Calculated properties

| compound | system | functional | shortest titanium–carboxyl oxygen bond length [Å] | maximum Ti–O(carboxyl) bond distance [Å] | shortest Ti–O_w bond distance [Å] | longest Ti–water bond distance [Å] |
|---|---|---|---|---|---|---|
| aqueous [Ti(C3H2O4)(H2O)4]⁺ | octahedral, doublet, ligand bound by 2 carboxyl O; ligand, in any protonation state: malonate | B3LYP-D4/C-PCM with no outer waters | 1.930 | 1.995 | 2.085 | 2.138 |